crystal  symmetry  case  method  remark  result
CdSiN2  I-42d  +2.4% biaxial strain in the (001) plane, other dimensions held  DFT-HSE06  doubtful  mh* (harmonic average over directions) 1.015 m₀
α-krypton difluoride  -  at p = 4 GPa  rVV10  doubtful  mh* (harmonic average over directions) 2.021 m₀
ordered Sr0.8Ca0.2Te  R-3m, #166  lattice fixed to that of Ba4CaTe5  TM  -  mh* (harmonic average over directions) 0.413 m₀
ordered Mg0.8Zn0.2Se0.2Te0.8  Cm, #8  (001) biaxial strain, ε∥ = +2.25%, ε⊥ = 0  DFT (LDA)  doubtful  mh* (harmonic average over directions) 0.368 m₀
LuSr2O3F  P4/nmm, #129  -  optPBE-vdW  -  mh* (harmonic average over directions) 1.343 m₀
PbTiAs2O8  P-3  -  optB86b-vdW  -  mh* (harmonic average over directions) 2.735 m₀
tungsten trioxide  Pm-3m, #221  -  DFT-r2SCAN  doubtful  mh* (harmonic average over directions) 1.654 m₀
ZrHfS3Se  Cm  -  rev-vdW-DF2  -  mh* (harmonic average over directions) 0.305 m₀
C6H8B2O4  P-1, #2  -  r²SCAN+D3(BJ)  doubtful  mh* (harmonic average over directions) 1.516 m₀
InCaBr3  R3m, #160  -  DFT-r2SCAN  doubtful  mh* (harmonic average over directions) 2.890 m₀
C9H4BrN3S2  P21/c, #14  -  rVV10  -  mh* (harmonic average over directions) 3.236 m₀
MgSn3O4  I4mm  +3.6% shear strain between [110] and [001]  DFT (LDA)  -  mh* (harmonic average over directions) 0.925 m₀
Ca2Nb2O7  C2/m  -2% biaxial strain in the (001) plane  DFT-r2SCAN  doubtful  mh* (harmonic average over directions) 1.875 m₀
ordered In0.1Ga0.1Al0.8As0.4P0.6  Pm, #6  biaxial ε∥ = -0.75%, (001) plane  DFT-PBEsol  -  mh* (harmonic average over directions) 0.297 m₀; E(ε) − E(0) 1.368 meV atom⁻¹; ⟨σ∥⟩ (tension positive) -1.317 GPa
Au3CuRb4O8  Cm, #8  at p = 0.5 GPa  DFT-r2SCAN  doubtful  mh* (harmonic average over directions) 2.266 m₀
C28H30O2S2  P-1, #2  at p = 3 GPa  rVV10  doubtful: the cell isn't fully relaxed  mh* (harmonic average over directions) 1.691 m₀
Li2Ge2Te3  C2/m, #12  -  DFT-PBEsol  -  mh* (harmonic average over directions) 0.115 m₀; median optical excitation energy 1.963 eV
Al2MgSe4  R-3m, #166  -  DFT (LDA)  -  mh* (harmonic average over directions) 0.662 m₀
GeSb4STe6  P-3m1  -  OFR2  doubtful: the gap is so narrow that the bands may be inverted  mh* (harmonic average over directions) 0.111 m₀
vanadium pentoxide  P-1, #2  -  r²SCAN+D3(BJ)  -  mh* (harmonic average over directions) 2.388 m₀
TiMg6O8  Fm-3m, #225  uniaxial strain ∥ [001]: +1%  LAK  -  mh* (harmonic average over directions) 1.971 m₀
CsKI2O6  Pm  +1.5% biaxial strain in the (001) plane  GLLB-SC  -  mh* (harmonic average over directions) 0.876 m₀
AuRbTeSe2  C2/c, #15  -  PBEsol+D3  doubtful: the gap is so narrow that the bands may be inverted  mh* (harmonic average over directions) 0.490 m₀
Al2STe2  C2/m, #12  -  r²SCAN+D3(BJ)  -  mh* (harmonic average over directions) 0.501 m₀